DFT results

With r2SCAN + T-matrix and Boltzmann transport, we obtain for a Be atom occupying an In lattice site in ZnInGaO4 (indium gallium zinc oxide) [R3m] (1×10²⁰ cm⁻³ of off-center beryllium in the -1 charge state, ordered host model, no scattering by free electrons or holes) (remark: this method missed its lab check on dopants that give free carriers; the defect's scattering is probably a little low; the real, disordered material conducts heat much less well) a lattice thermal conductivity at 300 K (along c) of 15.4 W/(m K). Calculations on La on Si's site in 4H-SiC [P63mc] (4H polytype, quasi-cubic (k) Si site, neutral, 1 unpaired electron, 1e20 defects/cm³) with PBEsol (partly with r2SCAN force constants) + T-matrix and Boltzmann transport (remark: the same calculation in r2SCAN missed its lab check; leaves out scattering by the defect's spin or reorientation; from a small supercell, whose images affect the defect strongly; the force constants are rough; sensitive to a small gap between the defect's levels) yield a lattice thermal conductivity at 300 K (perpendicular to c) of 117 W/(m K) and a lattice thermal conductivity at 300 K (along c) of 106 W/(m K).